Simulation summary

•N=Si2 center near the Si3N4 interface with polar Al0.25Ga0.75N surfaces, 4.8 Å into the amorphous Si3N4 from interface 2, the N face, (000-1), of Al0.25Ga0.75N against Si3N4, total charge 0, reaction: N-H + H′2 → N-H′ + HH′ | r²SCAN+rVV10 (remark: one path at one site in one model; more than one step, with one saddle converged; HSE06 and r2SCAN have different tops; not checked against measurements) | energy of the activated complex (ref. charge-neutral passivated site alone and free H2) 2.14 eV